Calculated properties

r2SCAN predicts that AlPbF<sub>7</sub> in P2<sub>1</sub> has a mass of F<sub>2</sub> liberated in step 1 per unit mass of starting material of 5.2 %.
r2SCAN predicts that SnAlF<sub>7</sub> in Imma has a mass of F<sub>2</sub> liberated in step 1 per unit mass of starting material of 6.8 %.